First-principles data

## NaMn2InTe4 [I-42m]
SevenNet-l3i5 (machine-learned potential) results
E_form: -0.37 eV/atom

## strontium zirconium ruthenium oxide (Sr2ZrRuO6) [P4/mmm], started as P4/mmm
PW91 results
remark: doubtful: it includes the strain energy of another functional's geometry
E_form: -2.60 eV/atom

## hafnium tin selenide (Hf3SnSe8) [C2/m]
TPSS results
remark: doubtful: it includes the strain energy of another functional's geometry
E_form: -0.96 eV/atom

## lead bismuth hafnium oxide (PbBi2HfO6) [R3]
PW91 results
remark: doubtful: it includes the strain energy of another functional's geometry
E_form: -1.80 eV/atom

## K2Na2OBr2 [I4/mmm]
LDA results
remark: doubtful: it includes the strain energy of another functional's geometry
E_form: -1.61 eV/atom

## rutile TiO2 [P42/mnm]
PBEsol results
E_form: -3.11 eV/atom
experiment: formation enthalpy = -944 kJ/mol, or -3.261 eV/atom (rutile, 298 K)

## TiTeSe [P3m1]
r²SCAN+rVV10 results
remark: doubtful: it includes the strain energy of another functional's geometry
E_form: -1.08 eV/atom

## Ru2PS [Pmm2]
SevenNet-0 (machine-learned potential) results
remark: doubtful: it relaxed to a cell whose proportions differ from the given one's by over 8%
E_form: -0.36 eV/atom

## HfZr3O8 [C2/c]
PBEsol results
E_form: -3.57 eV/atom

## CdZn2SeTe2 [Cm]
PBEsol results
E_form: -0.46 eV/atom

## NiGe [F-43m]
MACE-MPA-0 (machine-learned potential) results
E_form: 0.29 eV/atom

## ordered Ge0.5Si0.5O2 [Cmmm]
PBEsol results
E_form: -2.28 eV/atom